Computed values

Formula; Symmetry; System; Method; Remark; Anisotropic component (A∥ − A_iso)/2 of the ⁹¹Zr hyperfine tensor [MHz]
monoclinic ZrO2; P21/c; Ta on Zr's site next to a vacancy of O, charge 0, spin 1/2, on the O site with 4 Zr at a mean 2.21 Å, about C1 symmetry, nucleus: Zr with 6 O at 2.08 to 2.22 Å, 3.34 Å from the atom with the most spin; HSE06 hybrid DFT; "hardly checked against measurements for such a metal; the isotropic part lacks core polarization"; -2.56